First-principles data

Q: What does r²SCAN give for NaCa3TiO5 [C2/m]?
A: The E_f is -2.96 eV per atom.